DFT results

Formula & Symmetry & Functional & Number of 3d electrons per zinc atom in filled states & Barycentre of the filled part of the Zn 3d band referenced to the Fermi energy [eV] & Number of 4s electrons per germanium atom in filled states & Barycentre of the filled part of the Ge 4s band referenced to the Fermi energy [eV] & Number of 4p electrons per germanium atom in filled states & Barycentre of the filled part of the Ge 4p band referenced to the Fermi energy [eV] \\
\hline
Ge$_{4}$IrLa$_{2}$Zn$_{3}$ & #115 & DFT-r2SCAN & 9.9 & -7.95 & 1.5 & -8.92 & 3.2 & -3.40 \\